First-principles data

[r²SCAN+U+rVV10] manganese(II) bromide (R3m, no. 160): formation energy from the elements = -1.22 eV/atom [observed: MnBr2 (trigonal, P-3m1): formation enthalpy = -379 kJ/mol (298 K)]
[r2SCAN] PaBN (Cmcm, no. 63): formation energy from the elements = -1.34 eV/atom
[r2SCAN] TaCo4Ge4 (P21): formation energy from the elements = -0.14 eV/atom
[r²SCAN+rVV10] GeV2S7 (P-3m1, no. 164): formation energy from the elements = -0.58 eV/atom
[r²SCAN+rVV10] TiV2S7 (P2_1/m, no. 11): formation energy from the elements = -1.01 eV/atom
[PBEsol] Lu4Co4Tl3Ga (Pmm2, no. 25): formation energy from the elements = -0.28 eV/atom
[r2SCAN] K4LiMn3H12 (Im-3m, no. 229): formation energy from the elements = -0.21 eV/atom
[r²SCAN+rVV10] In3SbS4 (Pnma, no. 62): formation energy from the elements = -0.65 eV/atom
[r²SCAN+rVV10] Bi2CuAlS5 (Cmc2_1, no. 36): formation energy from the elements = -0.65 eV/atom
[r²SCAN+U+rVV10] Co2B6O9ClF2(NO3) (R3, no. 146): formation energy from the elements = -2.06 eV/atom
[r²SCAN+rVV10] Lu4O5 (C2/m, no. 12): formation energy from the elements = -3.55 eV/atom
[r²SCAN+U] ZnNi2GeO5 (Imma, no. 74): formation energy from the elements = -1.60 eV/atom
[r2SCAN] Sr4O2(SO4)S (P1, no. 1): formation energy from the elements = -2.54 eV/atom
[r2SCAN] Be2SiON2 (Pmc2_1, no. 26): formation energy from the elements = -1.90 eV/atom
[r²SCAN+rVV10] CoAu2Mo2Te5 (R-3m, no. 166): formation energy from the elements = -0.08 eV/atom
[r²SCAN+U] Y2FeMoO6 (P2_1/c, no. 14): formation energy from the elements = -2.89 eV/atom
[r²SCAN+rVV10] Ag2Hg2GeO5 (P-4): formation energy from the elements = -0.73 eV/atom
[r²SCAN+rVV10] Ga2C4N4(N2)(CN2)2 (Cmcm, no. 63): formation energy from the elements = -0.01 eV/atom
[r2SCAN] Be6SiC4 (P-4m2, no. 115): formation energy from the elements = -0.24 eV/atom
[r²SCAN+rVV10] NbWS5 (Pm, no. 6): formation energy from the elements = -0.91 eV/atom
[r²SCAN+U+rVV10] Co2SnO5 (C2/c, no. 15), NSP calculation: formation energy from the elements = -1.41 eV/atom
[r2SCAN] Mn2CrO6 (P4_2/mnm, no. 136): formation energy from the elements = -2.05 eV/atom
[r²SCAN+rVV10] FeTa2Te6 (P21/m): formation energy from the elements = -0.28 eV/atom
[r2SCAN] NaCaSb (F-43m, no. 216): formation energy from the elements = -0.96 eV/atom